Calculated properties

[RPBE//r2SCAN+rVV10] Ge(111) with a monolayer of Br (one on each outermost Ge atom), etch step (*Ge)3GeBr + HF(g) → (*Ge)2GeBrF + *GeH (HF breaking the Ge-Ge back bond), periodic slab with a lateral area of 1.25 nm² (remark: r2SCAN+rVV10 missed its lab check on barriers; a higher saddle may lie on the way; other bonds change too): activation barrier (from the adsorbed state) = 2.96 eV, transition-state energy (relative to the separated reactants) = 2.96 eV, overall barrier (largest rise from any state to a later one) = 2.96 eV
[a collision-limit estimate on ωB97M(2)//PBE0-D3(BJ)] the gas-phase reaction Al(Me-amd)3 → Al(Me-amd)2 + Me-amd, Me-amd: N,N'-dimethylacetamidinato (remark: not checked against measurements): log10 of an upper bound on the high-pressure rate constant in s⁻¹ (200 °C) = -30.3, log10 of an upper bound on the high-pressure rate constant in s⁻¹ (300 °C) = -21.3, log10 of an upper bound on the high-pressure rate constant in s⁻¹ (400 °C) = -14.9
[r2SCAN on HSE06 geometries] rutile tin dioxide (space group P42/mnm), nitrogen–nitrogen complex (N_{O}–N_{O}), charge +1, spin 1/2, about C1 symmetry, nucleus: Sn with 5 O at 2.05 to 2.10 Å and 1 N at 2.17 Å, 2.95 Å from the atom with the most spin (remark: this charge is never the stable one): net spin on the atom (in its Voronoi cell) = 0.017 electrons
[harmonic transition-state theory on RPBE//rev-vdW-DF2] the reaction Ru(C2H5)(Cp)* → Ru(C2H5)* + (Cp)* on Ru(10-11) (remark: an adsorbate's ring lies on the surface, and has nearly left its metal; the barrier may be too low, as DFT didn't follow the whole path): log10 of the forward rate constant in s⁻¹ (200 °C) = 12.4, log10 of the forward rate constant in s⁻¹ (300 °C) = 12.4, log10 of the forward rate constant in s⁻¹ (400 °C) = 12.4
[HSE06] β-silicon nitride, iridium in an interstitial position, charge -2, spin 1/2, about C3h symmetry, nucleus: Si with 4 N at 1.72 to 1.74 Å, 6.05 Å from the atom with the most spin, mean of 6 alike (remark: this charge is never the stable one): net spin on the atom (in its Voronoi cell) = 0.000 electrons
[transition-state theory on RPBE with r2SCAN+rVV10's prefactor] one Sn adatom at the A step of Zn(0001), the step with a square microfacet (remark: the same calculation in r2SCAN+rVV10 missed its lab check on barriers; the prefactor is assumed, and may be tenfold off; only a scale, as the barrier is under 3 kT): rate per path of descending the step by exchange (25 °C) = 2.1e+12 s⁻¹, rate per path of descending the step by exchange (100 °C) = 2.1e+12 s⁻¹, rate per path of descending the step by exchange (250 °C) = 2.1e+12 s⁻¹, rate per path of descending the step by exchange (400 °C) = 2.1e+12 s⁻¹
[RPBE//r2SCAN+rVV10] NiCl2(10-14) with one added NiCl2 unit, reaction Ni(THF)2* + 2 Cl* → NiCl2(THF)2(g) at the added Ni atom (originally bonded to 4 Cl), 1.44 nm² cell (remark: not checked against measurements): desorption energy of the etch product = 0.29 eV
[binary-encounter-Bethe (BEB) theory on G0W0 levels//ωB97X-D3(BJ)] gaseous SnF4(OMe2), name: (dimethyl ether)tetrafluorotin (remark: this method missed its lab check): peak total electron-impact ionization cross section = 14.8 Å²
[r2SCAN on HSE06 geometries] rutile GeO2 (space group P42/mnm), Ag on Ge's site, charge -1, spin 1, about D2h symmetry, nucleus: Ag with 6 O at 2.04 to 2.06 Å, part of the defect and with the most spin: net spin on the atom (in its Voronoi cell) = 0.896 electrons
[r2SCAN+rVV10] platinum adatom on silver (110) (remark: this method missed its lab check on metal adatoms; the adatom is metastable, as it's lower once it enters or rearranges the surface): adsorption energy from the free atom (negative if bound) = -5.122 eV
[rev-vdW-DF2] hydroxylated (0001) surface of α-Al2O3 at a bridging OH coverage of 15.3 nm⁻², band of the O-H stretch of weakly hydrogen-bonded OH bonded to two Al (one mode per cell) at the reacting site after the step O-H* + Hf(MeCp)2Me(OMe) → O-Hf(MeCp)2(OMe)* + CH4, lateral cell size 1.4 nm² (remark: such values missed their lab check in r2SCAN+rVV10; the product may have lower forms): harmonic wavenumber = 3666 cm-1
[HSE06] sinoite (disilicon dinitride oxide), boron–phosphorus complex (B_{Si}–P_{Si}), charge +1, spin 1/2, about C1 symmetry, nucleus: P with 1 O at 1.56 Å and 3 N at 1.63 to 1.66 Å, part of the defect, 4.17 Å from the atom with the most spin (remark: not fully relaxed; the isotropic part lacks core polarization): isotropic ³¹P hyperfine coupling a = 4.22 MHz, axial ³¹P hyperfine coupling b (A∥ = a + 2b) = 0.82 MHz
[HSE06] wurtzite AlN (space group P63mc), Li on Al's site next to S on N's site, charge +1, spin 1, about Cs symmetry, nucleus: N with 3 Al at 1.89 to 1.93 Å and 1 Li at 2.10 Å, with the most spin, mean of 2 alike: isotropic ¹⁴N hyperfine coupling a = 11.2 MHz, axial ¹⁴N hyperfine coupling b (A∥ = a + 2b) = 17.8 MHz, quadrupole coupling eQVzz/h of ¹⁴N = 5.45 MHz, field-gradient asymmetry η = 0.04, net spin on the atom (in its Voronoi cell) = 0.756 electrons, net s spin on the atom (in its PAW sphere) = 0.018 electrons
[r2SCAN on HSE06 geometries] ordered Hf0.5Zr0.5O2 (space group Pc), tantalum–oxygen complex (Ta_{Hf}–O_{i}), polar orthorhombic phase, Hf and Zr in alternate (001) planes, charge -2, spin 1/2, about C1 symmetry, nucleus: Zr with 7 O at 2.03 to 2.30 Å, 3.42 Å from the atom with the most spin (remark: hardly checked against measurements for such a metal; the isotropic part lacks core polarization; in a test radical the isotropic part was over 25% off the all-electron value): axial ⁹¹Zr hyperfine coupling b (A∥ = a + 2b) = 0.40 MHz
[HSE06] Si_3≡Si• + O near the HfO2/Si(001) interface, 0.7 Å from the bottom HfO2/Si(001) interface (interface 2), on the Si side (remark: one site in one model; shallow levels aren't counted; a lower structure may be missing; the passivant also bonds to other atoms): stable charge across the gap of Si = -1 e
[LAK on r2SCAN geometries] amorphous In-Zn oxide (In:Zn = 2:1), O atom (bonded to 2 In and 2 Zn; 3.50 Å from the defect) at interstitial H (charge -1; as H on metal; nearest metals Zn at 1.6 Å, Zn at 1.7 Å, In at 2.9 Å, In at 3.3 Å and Zn at 3.6 Å) (remark: such values missed their lab check; a learned potential made the glass; usually not the lowest form at this charge; includes a lasting rearrangement of the glass): quadrupole coupling C_Q of ¹⁷O = 1.29 MHz
[r2SCAN+rVV10] an SnS-type monolayer of SnS, at -2% strain along the armchair axis with the other axis held, in a form that is relaxed from a start with the two planes slid opposite ways, and the metals close together between the chalcogens, on the polar form's lattice (remark: not checked against measurements): energy relative to the polar form = 451.29 meV per 4-atom cell
[PW6B95-D3(BJ)//ωB97X-D3(BJ)] the reactant complex of the gas-phase protolysis Mo(CH3O)Cl3 + CH3OH → Mo(CH3O)2Cl2 + HCl, triplet (remark: not checked against measurements): enthalpy at 298 K relative to the separated reactants = -82.2 kJ/mol
[RPBE] diffusion of the Si self-interstitial along the coincidence interface of C54 TiSi2(001) with N-terminated TiN(111), 7:19 surface cell match, 4.2° rotation, TiN strained by -3.1% and -3.6%, a < b < c setting (remark: the same calculation in r2SCAN missed its lab check; an idealized interface): segregation energy from the same defect in bulk TiSi2 (negative if bound) = -1.98 eV
[HSE06] ferroelectric orthorhombic hafnium oxide, nitrogen–silicon complex (N_{O}–Si_{Hf}), charge 0, spin 1/2, on the O site with 3 Hf at a mean 2.10 Å, about C1 symmetry, nucleus: O with 4 Hf at 2.11 to 2.27 Å, 2.88 Å from the atom with the most spin (remark: this charge is never the stable one; the electron may be partly the host's own): isotropic ¹⁷O hyperfine coupling a = -6.55 MHz, axial ¹⁷O hyperfine coupling b (A∥ = a + 2b) = -2.91 MHz, quadrupole coupling eQVzz/h of ¹⁷O = -1.56 MHz, field-gradient asymmetry η = 0.37, net spin on the atom (in its Voronoi cell) = 0.017 electrons, net s spin on the atom (in its PAW sphere) = 0.001 electrons
[ωB97X-D3(BJ)] gas-phase ScCl3···BBr3 adduct formed prior to ligand exchange to ScBrCl2 and BBr2Cl, 2S+1 = 1: B-Cl distance (bond that the reaction forms) = 3.21 Å, B-Cl Mayer bond order (bond that the reaction forms) = 0.06
[ωB97X-D3(BJ)] the gas-phase ligand exchange TiHF3 + SiH4 → TiH2F2 + SiH3F: Ti-F distance (reacting bond in the first reactant) = 1.75 Å, Ti-F Mayer bond order (reacting bond in the first reactant) = 0.98, Hirshfeld charge on the Ti in the first reactant = 0.75 e, Si-H distance (reacting bond in the second reactant) = 1.48 Å, Si-H Mayer bond order (reacting bond in the second reactant) = 0.96, Hirshfeld charge on the Si in the second reactant = 0.29 e
[r2SCAN] InGaZnO4 (amorphous, quench rate = 270 K/ps), O atom (neighbours Zn at 1.90 Å (which has 4 O), In at 2.00 Å (3 O), In at 2.07 Å (5 O); 3.54 Å from the defect) at an O vacancy holding one H (charge 0; as H on metal; the missing O was bonded to 1 In and 3 Zn; nearest metals Zn at 1.9 Å, Zn at 2.1 Å, Zn at 2.3 Å, In at 2.5 Å and Ga at 3.7 Å) (remark: not checked against measurements; a learned potential made the glass; the structure isn't a minimum in HSE06; this form is never the stable one in HSE06): isotropic ¹⁷O hyperfine coupling = -51.8 MHz, principal ¹⁷O hyperfine value (smallest in size) = -39.7 MHz, principal ¹⁷O hyperfine value (middle in size) = -40.7 MHz, principal ¹⁷O hyperfine value (largest in size) = -74.9 MHz
[r2SCAN+rVV10] MeOH adsorbed on graphite(0001), 0.77 intact molecules per nm²: adsorption energy (negative if bound) = -0.24 eV